Formula & Symmetry & System & Method & Electron effective mass [electron masses] & expt. \\
\hline
InAl2N3 & I-4m2 & -4.5% biaxial strain in the (001) plane, other dimensions held & PBEsol & 0.25 & - \\
zinc-blende boron monophosphide & - & - & TPSS & 0.31 & electron mass 0.67 m_e (zincblende, 300 K) \\
zinc-blende boron monoarsenide & - & (001) plane strained biaxially by +1.5% & revPBE & 0.30 & - \\
perovskite potassium magnesium hydride & - & -2.25% uniaxial strain parallel to [111] & PBE+D3(BJ) & 0.36 & - \\